Computed values

- a-GaZnO (Ga:Zn = 2:1), O atom (bonded to 2 Ga; 3.47 Å from the defect) at an O vacancy (charge 0; the missing O was bonded to 2 Ga and 1 Zn; nearest metals Ga at 1.7 Å, Zn at 1.7 Å, Ga at 2.4 Å, Ga at 3.2 Å and Ga at 3.5 Å): HSE06 on r²SCAN geometries (remark: such values missed their lab check; a learned potential made the glass) quadrupole coupling C_Q of ¹⁷O 4.70 MHz
- amorphous In-Ga-Zn-O (In:Ga:Zn = 1:4:1), O atom (bonded to 2 Ga and 1 Zn; 1.63 Å from the defect) at an O vacancy holding two H (charge +2; as one H on metal and a hydroxyl; the missing O was bonded to 3 Ga and 1 Zn; nearest metals Ga at 1.8 Å, Ga at 2.0 Å, Ga at 2.4 Å, Zn at 2.7 Å and Ga at 3.5 Å): LAK on r²SCAN geometries (remark: such values missed their lab check; a learned potential made the glass) quadrupole coupling C_Q of ¹⁷O 4.01 MHz